Within DD-PBE0, F on O's site in amorphous In-Ga oxide (In:Ga = 3:1) (at an O site originally bonded to Ga at 1.81 Å, Ga at 1.99 Å, In at 2.10 Å) (remark: a learned potential made the glass; not checked against measurements; one site in one model) is found to have a reaction energy of filling the O vacancy (negative if favourable) (from ½F2, charge 0 when empty and +1 when filled, Fermi level at the conduction band minimum) of -4.04 eV and a reaction energy of filling the O vacancy (negative if favourable) (from ½F2, charge +2 when empty and +1 when filled, Fermi level at the conduction band minimum) of -4.26 eV.
purple plague (AuAl2) was studied in r2SCAN + Boltzmann transport with electron-phonon scattering (remark: this method missed its lab check on Hall coefficients for a constant mean free path), where its ordinary weak-field Hall coefficient at 295 K (negative if electron-like) equals 1.77 ×10⁻¹⁰ m³/C and its phonon-limited Hall mobility at 295 K equals 30 cm²/(V s).
Si-segregated Mo(110)/Ru(0001) coincidence interface (one solute atom per 1.05 nm², matched at 15:16 surface cells, rotated by 24.7°, Ru strained by 3% and 0.9%) was studied in DFT (PBEsol) (remark: the same calculation in r2SCAN missed its lab check; an idealized interface, with no sites tried inside the Ru), where its Rice-Wang change in the work of separation per solute atom (negative if embrittling) (solute on the Mo fracture surface) equals -0.54 eV.
W_4/α-Al2O3(0001) (clean surface) (lowest flat-lying form) was studied in r2SCAN+rVV10 (remark: the flat form isn't level), where its shortest W-W distance within the cluster equals 2.35 Å, its shortest distance to a surface O atom equals 2.23 Å, its net Bader charge on the cluster equals 0.36 e, its net Hirshfeld spin moment on the cluster equals 0.3 μB and its adhesion energy against the free cluster frozen in this shape (positive if bound) equals 6.54 eV.
Within PBEsol on HSE06 geometries, a substitutional aluminum impurity at the silicon site neighboring an oxygen interstitial (Al_Si–O_i) in 4H-silicon carbide (4H polytype, charge 0, spin 1/2, on the quasi-cubic site of Si, about Cs symmetry, nucleus: Si with 4 C at 1.82 to 1.88 Å, 1.82 Å from the atom with the most spin, mean of 2 alike) is found to have a net spin on the atom (in its Voronoi cell) of 0.011 electrons.
wurtzite-type GaN with lithium substituted on 4.17% and zirconium on 8.33% of the cation sites (stress-free, one quasi-random Ga42Zr4Li2N48 cell) was studied in hybrid DFT (HSE06) (remark: not checked against measurements), where its static permittivity perpendicular to c (at fixed strain) equals 9.95 and its static permittivity along c (at fixed strain) equals 11.61.
the CO⁺ + Ir(CO)2 + 2e⁻ fragmentation channel of gas-phase Ir(CO)3 under electron impact was studied in PBE0-D3(BJ)//ωB97X-D3(BJ) (remark: not checked against measurements), where its thermochemical threshold energy at 0 K equals 15.61 eV.
Within r2SCAN-D4//ωB97X-D3(BJ), the gas-phase dissociative ionization e⁻ + HNEt2 → NEt2⁺ (rearranged) + H + 2 e⁻ (parent molecule: diethylamine) is found to have a thermochemical threshold energy at 0 K of 8.96 eV.
The etch step *TiBr2 + *Br → TiBr3(g) (the Ti is an adatom, and takes Br from the terrace) on Br-covered Ti(0001) (0.8 Br atoms per nm² on the terrace) (1.19 nm² cell) was studied in rev-vdW-DF2//r2SCAN+rVV10 (remark: not checked against measurements; its electronic state is in doubt; other bonds change too; r2SCAN+rVV10's magnetism here may be an artefact; the open-shell product is less sure), where its reaction energy (to the separated products) equals 5.42 eV, its desorption energy of the gaseous product equals 5.21 eV and its desorption energy of the gaseous product (from its lowest adsorbed form found) equals 5.06 eV.
ZrO2 (Pca2₁) doped with Ce at 6.25% of the cation sublattice (clamped to the polar phase's (001) plane at +1% biaxial strain, in its own lowest orientation, one quasi-random Zr30Ce2O64 cell) was studied in DFT (r2SCAN) (remark: not checked against measurements), where its shortest edge of the pseudocubic cell equals 5.073 Å, its middle edge of the pseudocubic cell equals 5.149 Å and its longest edge of the pseudocubic cell equals 5.358 Å.
the Sn adatom defect in free-standing monolayer h-BN was studied in r2SCAN+rVV10 (remark: such values missed their lab check), where its transition level above valence band (+2/+1) equals -1.75 eV, its transition level relative to the vacuum level (+2/+1) equals -7.80 eV, its transition level above valence band (+1/0) equals 0.77 eV, its transition level relative to the vacuum level (+1/0) equals -5.28 eV, its transition level above valence band (0/-1) equals 4.32 eV and its transition level relative to the vacuum level (0/-1) equals -1.72 eV.
Within LAK + Boltzmann transport with a constant mean free path, YWC2 (Pnma) (r2SCAN structure, axes b < a < c) (remark: not checked against measurements) is found to have a transverse orbital magnetoresistance Δρ/ρ (averaged over three axes, with field times mean free path at 100 T nm) of 2.3 %, a transverse orbital magnetoresistance Δρ/ρ (averaged over three axes, with field times mean free path at 1000 T nm) of 56 %, a longitudinal orbital magnetoresistance Δρ/ρ (averaged over three axes, with field times mean free path at 100 T nm) of 0.93 % and a longitudinal orbital magnetoresistance Δρ/ρ (averaged over three axes, with field times mean free path at 1000 T nm) of 18 %.
Within PBE0-D3(BJ)//ωB97X-D3(BJ), the gas-phase ligand exchange Al(CH3)3 + AlH3 → AlH(CH3)2 + AlH2(CH3) (remark: not checked against measurements) is found to have a reaction enthalpy at 298 K of -1.0 kJ/mol.
The reaction Si2H6(g) → SiH3* + SiH3* (dissociative adsorption; SiH3 goes to the Ge atom and SiH3 to the Si atom) at two bonded surface atoms (bare Si and bare Ge) on Si(110) with H termination away from the reaction site (1.25 nm² cell) was studied in r2SCAN+rVV10, where its length of the new Si-Ge bond in the product equals 2.40 Å and its length of the new Si-Si bond in the product equals 2.36 Å.
IrO2 (iridium dioxide) (P42/mnm) (rutile-type structure, in tension along [100], other stresses relaxed) was studied in DFT (r2SCAN) (remark: run without spin, though a magnetic state lies lower at the highest stress), where its transverse strain (perpendicular to the load and to [010], at 15% tensile strain) equals -1.2 %, its transverse strain (perpendicular to the load and to [010], at 17.5% tensile strain) equals -1.4 %, its transverse strain (perpendicular to the load and to [010], at 20% tensile strain) equals -1.6 %, its transverse strain (perpendicular to the load and to [010], at 22.5% tensile strain) equals -1.8 %, its transverse strain (perpendicular to the load and to [010], at 25% tensile strain) equals -1.9 % and its transverse strain (perpendicular to the load and to [010], at 27.5% tensile strain) equals -2.0 %.
Within rev-vdW-DF2//r2SCAN+rVV10, the reaction ZnEt2 → C4H9Zn* + H* (by C-H scission, with the H going to the surface's N; ZnEt2 = diethylzinc) on clean (100) surface of TiN (1.16 nm² cell) (remark: r2SCAN+rVV10 missed its lab check on barriers) is found to have an activation barrier (from the adsorbed state) of 1.35 eV and a transition-state energy (relative to the separated reactants) of 0.43 eV.
Within HSE06 ΔSCF on r2SCAN+rVV10 geometries, an In atom (bonded to 3 C, and to O of the surface) of intact adsorbed InEt3 on α-cristobalite SiO2(101) surface with 4.9 single silanol groups per nm² (coverage 0.61 per nm²) (remark: its lab check passed, but had no case like this; its calibration, in a metal, may not carry over) is found to have a core-level In 3d5/2 binding energy (from the vacuum level of the adsorbate-free surface, calibrated to one measured line) of 449.10 eV.
Oxygen at a substitutional site neighboring the vacancy (O_C–V_C) in diamond (carbon) (charge -2, spin 1, about Cs symmetry, nucleus: C with 3 C at 1.49 to 1.50 Å, 2.69 Å from the atom with the most spin, mean of 2 alike) was studied in r2SCAN on HSE06 geometries (remark: in a test radical the isotropic part was over 25% off the all-electron value), where its isotropic ¹³C hyperfine coupling a equals 148 MHz and its axial ¹³C hyperfine coupling b (A∥ = a + 2b) equals 27.5 MHz.
Within optB88-vdW//rev-vdW-DF2, the reaction Mo(Cp)* + O* → Mo(cyclo[CCHCHCHCH])* + OH* on Mo(111) (remark: the same calculation in rev-vdW-DF2 missed its lab check) is found to have an activation barrier from the separately adsorbed reactants of 1.45 eV.
Within DFT (r2SCAN), an O atom (bonded to 4 In at 2.11 to 2.32 Å) in amorphous In-Zn oxide (In:Zn = 5:1) (defect-free, quenched sample 2) (remark: such values missed their lab check; a learned potential made the glass; the sign means little, as η is near 1) is found to have a quadrupole coupling C_Q of ¹⁷O of -1.65 MHz and a field-gradient asymmetry η of 0.93.
a single Cr atom on unsupported pristine single-layer graphene at 4% equibiaxial tensile strain was studied in rev-vdW-DF2 on r2SCAN+rVV10 geometries (remark: the same calculation in r2SCAN+rVV10 missed its lab check), where its binding energy (at its deepest site, against the free atom, positive if bound) equals 0.60 eV and its energy relative to the free atom (at the transition state for passing through) equals 5.11 eV.
An O atom (bonded to 1 Ga and 2 Zn; 3.54 Å from the defect) at an O vacancy (charge +2; the missing O was bonded to 1 Ga and 3 Zn; nearest metals Ga at 2.1 Å, Zn at 2.2 Å, Zn at 2.2 Å, Zn at 2.2 Å and Ga at 3.0 Å) in amorphous Ga-Zn oxide (Ga:Zn = 1:1) was studied in LAK on r2SCAN geometries (remark: such values missed their lab check; a learned potential made the glass; includes a lasting rearrangement of the glass), where its quadrupole coupling C_Q of ¹⁷O equals 5.05 MHz.
Within hybrid DFT (HSE06), wurtzite-type AlN with gallium substituted on 8.33% and gadolinium on 8.33% of the cation sites (stress-free, one quasi-random Al40Ga4Gd4N48 cell) (remark: not checked against measurements) is found to have a lattice constant a of 3.173 Å and a lattice constant c of 5.062 Å.
Within LAK on r2SCAN geometries, an O atom (bonded to 3 Ga; 3.00 Å from the defect) at interstitial H (charge -1; as a hydroxyl; nearest metals Ga at 2.5 Å, Ga at 2.6 Å, Ga at 2.6 Å, Ga at 2.7 Å and Ga at 2.8 Å) in amorphous Ga-Zn oxide (Ga:Zn = 5:1) (remark: such values missed their lab check; a learned potential made the glass; metals trap two of the electrons, and in HSE06 such forms are almost never as stable as charge +1) is found to have a quadrupole coupling C_Q of ¹⁷O of 4.11 MHz.